Simulation summary

Q: What does r2SCAN give for La in dilute solid solution in ordered Hf0.25Zr0.75N (R-3m, #166)?
A: The heat of solution of La is -0.83 eV, the heat of solution of La at saturation is 1.11 eV and the change of volume by one atom of La is 10.7 Å³.

Task: estimate the r2SCAN result for a dilute La solute in ScHf2N2 (Immm).
Answer: heat of solution of La 1.31 eV, heat of solution of La at saturation 1.31 eV and change of volume by one atom of La 11.3 Å³